First-principles data

r2SCAN+D3(BJ) run on monoclinic At1 Br1 Mg1 (space group C2/m), free-standing 2D crystal, number of layers: 1 finished: theoretical E_gap = 3.8 eV
DFT-r2SCAN run on monoclinic Ni1 P3 W2 (space group C2/m) finished: theoretical E_gap = 0.0 eV
DFT (LDA) run on triclinic In1 Sb2 Se1 (space group P-1), (010) surface plane, film thickness 7.0 Å finished: theoretical E_gap = 0.9 eV
DFT-PBEsol run on tetragonal Cd1 Hg4 S2 Se3 (space group I-4m2), (100) surface plane, film thickness 8.5 Å finished: theoretical E_gap = 0.6 eV